Crystal & Case & Method & Remark & Result \\
\hline
amorphous oxide with a metal composition of In:Ga:Zn = 2:1:1 & O atom (bonded to 2 In and 2 Zn; 3.10 Å from the defect) at an O vacancy holding one H (charge +1; as H on metal; the missing O was bonded to 1 In and 2 Ga; nearest metals Ga at 1.7 Å, Ga at 2.2 Å, In at 2.3 Å, In at 3.0 Å and Zn at 3.4 Å) & LAK on r²SCAN geometries & such values missed their lab check; a learned potential made the glass & C_Q(¹⁷O) 3.18 MHz \\
rutile germania & barium substituting for germanium & r²SCAN & - & unpaired electron count at charge 0 0.0; unpaired electron count at charge -1 1; unpaired electron count at charge -2 0.0; Ba local moment for q = -1 (PAW sphere) 0.15 μ_B \\
zinc blende GaN with Be on 4.17% of the cation sites and Zr on 4.17% of the cation sites & stress-free, one quasi-random Ga44Be2Zr2N48 cell & HSE06 on r²SCAN+rVV10 geometries & not checked against measurements & valence-band maximum relative to that of the wurtzite phase, aligned at the anions 0.03 eV; conduction band minimum relative to that of the wurtzite phase, anion-aligned -0.21 eV \\
alpha-cristobalite SiO$_2$ (101) surface, single silanol coverage 4.9 /nm² & reaction O-Mn(C5H5)* + NH3 → O-Mn(NH2)* + CpH (co-reactant's ligand exchange; following O-H* + MnCp2 → O-Mn(C5H5)* + CpH; the grafted Mn is bonded to one O and one OH of the surface), 1.63 nm² surface cell & ωB97M-V//r²SCAN+rVV10 & r2SCAN+rVV10 missed its lab check on barriers; the reference surface isn't in its lowest form & E$_a$ (relative to the adsorbed state) 1.59 eV; apparent barrier referenced to separated reactants 0.56 eV; reverse barrier height with respect to the products in their adsorbed state 0.63 eV; overall energy barrier including desorption (largest rise from any state to a later one) 1.62 eV \\
x = 1.75 composition of a-SiOₓ modeled by Si$_{40}$O$_{70}$ & reaction Si-Si + NH3 → Si-NH2 + H-Si of one molecule with one Si-Si bond, one 2.37 Å bond screened for low saddle-point energy, nearest neighbours 3 O plus 1 Si for the attacked Si and 3 O plus 1 Si for the leaving Si, whose remaining bonds lie 107°, 110° and 112° from this one & r²SCAN+rVV10 & this method missed its lab check on reaction energies; the glass is a bond-switching model & reaction Gibbs energy at 25 °C and 1 bar partial pressure of each gas -0.22 eV; reaction Gibbs energy at 400 °C and 1 bar partial pressure of each gas 0.37 eV; reaction Gibbs energy at 900 °C and 1 bar partial pressure of each gas 1.11 eV \\
aqueous oxidation of the Si-H bond of Si-H at a corner of a ten-atom cage cut from silicon and capped with H, as on a (111) face (a cluster model of silicon) by peracetic acid with HF & 3 additional explicit water molecules, 1 M preassociated etchant, single-step oxidation & LC-ωPBE-D3(BJ)/SMD//B3LYP-D4 & this method missed its lab check & activation free energy at 25 °C (largest rise from the reactants or any earlier minimum) 153.6 kJ mol⁻¹; decadic logarithm of the Eyring–Polanyi rate per bond in s⁻¹ at 25 °C with the pre-formed etchant complex at 1 mol dm⁻³ -14.1 \\
amorphous gallium zinc oxide with an atomic Ga:Zn ratio of 1:5 & O atom (neighbours Ga at 1.80 Å (which has 3 O), Zn at 2.06 Å (4 O), Zn at 2.11 Å (4 O), Zn at 2.16 Å (4 O); 2.41 Å from the defect) at an O vacancy (charge +2; the missing O was bonded to 2 Ga and 1 Zn; nearest metals Ga at 1.9 Å, Zn at 2.2 Å, Zn at 3.3 Å, Zn at 3.5 Å and Zn at 3.5 Å) & r²SCAN with a full core hole & such values missed their lab check; a learned potential made the glass; includes a lasting rearrangement of the glass & shift in the O K-edge absorption threshold with respect to the same atom without the defect -1.12 eV; E$_{centroid}$(with defect) − E$_{centroid}$(without defect) for the same atom's O K-edge absorption -0.04 eV \\
outward diffusion of F at the Sc-terminated ScSi(010) surface & axes c < a < b, the most weakly bound atom of an adsorbed layer of 5.2 F atoms/nm² (3 per cell), with the others left on the surface, from its most stable site 2.15 to 4.3 Å deep to that up to 2.15 Å deep & rev-vdW-DF2 & not checked against measurements; not the effective barrier, as the route passes a lower minimum that would trap the atom & saddle-point energy relative to the initial site, ZPE not included 1.72 eV \\